DFT results

Formula, Space group, System, Theory, Remark, Result
GaN, F-43m, "tensile axis ∥ [100], all other σij = 0", DFT (r2SCAN), past the first instability in r2SCAN, separation of the gallium–nitrogen neighbours most extended by the load at 35% applied tensile strain 2.140 Å; separation of the gallium–nitrogen neighbours most extended by the load at 37.5% applied tensile strain 2.161 Å; separation of the gallium–nitrogen neighbours most extended by the load at 40% applied tensile strain 2.182 Å; separation of the gallium–nitrogen neighbours most extended by the load at 42.5% applied tensile strain 2.203 Å; separation of the gallium–nitrogen neighbours most extended by the load at 45% applied tensile strain 2.224 Å; separation of the gallium–nitrogen neighbours most extended by the load at 47.5% applied tensile strain 2.242 Å
monoclinic HfO2, P21/c, "indium dopant on a hafnium site next to an indium dopant on a hafnium site (In_Hf–In_Hf), charge -1, spin 1/2, about C1 symmetry, nucleus: Hf with 7 O at 2.04 to 2.27 Å, 4.78 Å from the atom with the most spin", PBEsol on HSE06 geometries, this charge is never the stable one, net spin within the atom's Voronoi cell 0.001 electrons
amorphous SiO2 surface with an F coverage of 4.1 nm⁻², -, "ligand transfer F* + Ga(NMe2)3 → NMe2* + GaF(NMe2)2, which hands NMe2 to a top Si atom (originally bonded to 3 O and 1 F), 1.45 nm² surface cell", r²SCAN+rVV10, "this method missed its lab check on barriers; a lower path may exist; one patch of a glass that a learned potential made; the saddle may be that of another motion; the surface is metastable, as it has a lower form", "Ea from the adsorbed state 0.66 eV; relative energy of the transition state, with the separated reactants as zero -0.23 eV; reverse barrier (from the adsorbed state) 1.00 eV"
monoclinic ZrO2, P21/c, "tantalum dopant on a zirconium site next to a magnesium dopant on a zirconium site (Ta_Zr–Mg_Zr), charge 0, spin 1/2, about C1 symmetry, nucleus: O with 1 Mg at 2.18 Å and 2 Zr at 2.20 to 2.26 Å, with the most spin", hybrid DFT (HSE06), this charge is never the stable one, p-orbital spin population in the atom's PAW sphere 0.690 electrons
rutile TiO2 with 4 V for Ti and 1 Ti vacancy in 16 formula units, -, "lowest arrangement found, stress-free, space group C2, the ideal rutile cell's axes a ≤ b, single domain at 0 K and fixed strain", DFT-PBEsol, "the same calculation in r2SCAN+rVV10 missed its lab check; a very soft mode makes the permittivity uncertain along one axis; functionals disagree on how polar it is; the cell is polar, so this may be a frozen ferroelectric's response; undoped rutile TiO2 comes out much too soft", average static dielectric constant 264; static k-value in the a direction 292; static relative permittivity along the b axis 292; c-axis static κ 208
reactant complex of the gas-phase protolysis NbH3Cp2 + HI → NbH3CpI + CpH, -, total electron spin 0, ωB97X-D3(BJ), -, separation of the hydrogen and carbon atoms between which the reaction forms a bond 2.76 Å; H-C Mayer bond order (bond formed by the reaction) 0.00
the reaction Rh(CH2CHCHCH2)(Cp)* → Rh(Cp)* + CH2CHCHCH2* on Rh(211) precovered with 7.9 NH per nm², -, 1.78 nm² cell, r²SCAN+rVV10//rev-vdW-DF2, the same calculation in rev-vdW-DF2 missed its lab check on clean surfaces' barriers; the slab's lower magnetic state isn't used; it binds differently on the clean surface, "ΔΔE_TS (covered − clean, each vs. gas phase) 3.53 eV"
"Ru(0001), with a quarter layer of O in hcp hollows (2×2)", -, "band of the symmetric C-H stretch of CH3 bonded to N (6 modes per cell) at the reacting site after the step Ti(NMe2)4 → Ti(NMe2)3* + NMe2*, 1.0 nm² cell", r²SCAN+rVV10, such values missed their lab check in r2SCAN+rVV10; the product may have lower forms, intensity-weighted mean harmonic frequency 2928 cm-1; anharmonic wavenumber estimated from a Morse potential 2797 cm-1; ω_harm (D in place of H) 2103 cm-1
interstitial N at the coincidence interface of Al3Sc(111) with N-terminated wurtzite AlN(000-1), -, "area per solute 1.16 nm², supercell with 4:13 surface cells, rotation angle 13.9°, in-plane strains in AlN of 3.2% and 3.2%", DFT (r2SCAN), "this method missed its lab check; an idealized interface, with no sites tried inside the AlN; the fracture surfaces are metastable; the conductor would break within itself first", "Rice-Wang ΔW_sep per solute, solute retained on the cleaved Al3Sc surface (< 0 embrittling) 0.36 eV; change in interfacial work of separation ΔW_sep per area, solute on the Al3Sc side after fracture 0.05 J/m^2"
pseudomorphic Al0.25Ga0.75N/GaN(0001), -, N atom (bonded to 4 Ga at 1.86 to 2.01 Å; 3.2 Å from the defect's centre; 4.2 Å into the GaN from the interface at the Ga face (0001) of GaN) at an N vacancy (charge +3; 4.2 Å into the GaN from the interface at the Ga face (0001) of GaN) in a stack, hybrid DFT (HSE06), one small model of the interface; the alloy is an ordered stand-in, IAO atomic charge of nitrogen in the electronic ground state -0.84 e
cubic CdTe, -, "osmium dopant on a cadmium site (Os_Cd), spin-polarized, total moment 2 μB at charge state 0 and 3 μB at charge state -1", DFT (r2SCAN), the spin is unsure, "ΔQ (0/-1) 4.42 amu^½ Å; largest atom displacement on changing charge state, 0/-1 0.14 Å"
NbSi2, P6222, "dissolved Au, rich limits set by the pure elements or spontaneous vacancies, ignoring other compounds", optB86b-vdW on r²SCAN geometries, the same calculation in r2SCAN missed its lab check, "equilibrium activation energy for diffusion by the Si vacancy mechanism, relative to its most stable site (Nb-rich limit) 2.25 eV; equilibrium Ea for Si-vacancy-assisted diffusion from the ground-state site, Si-rich 3.05 eV"
hexagonal La2O3, P-3m1, "N on O's site, charge +4, at a 4-fold site of O, C1 but nearly Cs symmetry", RPBE at r²SCAN's lattice, -, average distance between the defect N atom and 2 neighboring O atoms 1.380 Å
pristine Si(001)(2×1), -, "gain peak (mostly the Si-H stretch of SiH3 bonded to Si; the 3rd highest in wavenumber of 3 such) in the infrared difference spectrum (after less before, reacting groups only, field normal to the surface, 20 cm-1 line width) of the step Si2H6(g) → Si2H5* + H* (at neighbouring atoms of two dimers in one row (bare Si and bare Ge)), cell area 2.4 nm²", r²SCAN+rVV10, the product may have lower forms, harmonic frequency 2169 cm-1
Ga2O3 (amorphous), -, "Ga atom (bonded to 4 O; 3.93 Å from the defect) at an O vacancy (charge 0; the missing O was bonded to 3 Ga; nearest metals Ga at 1.4 Å, Ga at 1.6 Å, Ga at 2.3 Å, Ga at 3.1 Å and Ga at 3.6 Å)", DFT (r2SCAN), not checked against measurements; a learned potential made the glass; with the core hole its sign may differ, initial-state chemical shift of the Ga 1s binding energy from its mean in the defect-free film 0.58 eV; defect-induced initial-state shift in the Ga 1s binding energy of the same atom 0.47 eV
rhombohedral LaAlO3, R-3c, "interstitial H next to interstitial H, charge 0, Ci symmetry, local vibrational mode: the highest of 5, mainly a stretch of H-H", DFT (r2SCAN), -, harmonic vibrational frequency 3955 cm-1; harmonic frequency with both H atoms of the defect replaced by D 2798 cm-1